First-principles data

| Formula | Space group | System | Theory | Remark | Result | observed |
|---|---|---|---|---|---|---|
| tetragonal ordered Sr0.8Ca0.2O(110) | I4/m | film 22.6 angstroms in thickness | rigid-ion Morse (force field) | - | E_surf 0.92 J/m² | - |
| tetragonal Pt9CuZn2 | P4/mmm | Ga(Zn), substituted fraction x = 1/8 | DFT (r2SCAN) | - | unit-cell parameter a 3.888 angstrom; unit cell dimension c 11.64 angstrom; average bond length at the dopant site (12 nearest neighbors) 2.749 angstrom; volume change per atom 0.108 % | - |
| hexagonal zinc telluride (ZnTe) | P6_422 | Ta(Zn), substituted fraction x = 1/12 | PBEsol+SOC | doubtful: the moment doesn't fit the electron count, so bands are partly filled on this k-mesh | total spin magnetic moment of the cell 2.552 μ_B; maximum atom-resolved spin moment 1.344 μ_B; max. abs. orbital moment on a single atom 0.170 μ_B | - |
| cubic uranium dodecaboride (UB12) | Fm-3m | (001) slab, film 7.4 angstroms in thickness | DFT (r2SCAN) | - | vacuum work function 5.22 eV | UB12 (Fm-3m): work function = 2.89 eV (extrapolated to 0 K from linear high-temperature dependence) |
| CdI2-type palladium ditelluride | - | Cr(Pd), substituted fraction x = 1/9 | MS1 | - | density of electronic states g(E) within roughly 0.4 eV on either side of the Fermi level 0.433 states/eV per atom; spin polarization near EF 2.27 %; total spin magnetic moment of the cell 3.023 μ_B; maximum atom-resolved spin moment 3.053 μ_B | - |
| tetragonal ScZrSi | P4/nmm | V(Sc)[0], supercell of 24 atoms | vdW-DF-C09 | - | density of electronic states g(E) within roughly 0.4 eV on either side of the Fermi level 0.844 states/eV per atom | - |
| TlMnVBr6 | P312 | - | DFT (LDA) | - | density of electronic states g(E) within roughly 0.4 eV on either side of the Fermi level 0.480 states/eV per atom; spin polarization near EF 99.98 %; maximum atom-resolved spin moment 4.284 μ_B | - |
| orthorhombic Ti2Sn(001) | Pnma | film 17.1 angstroms in thickness | SG4 | - | density of electronic states g(E) within roughly 0.2 eV on either side of the Fermi level 1.174 states/eV per atom | - |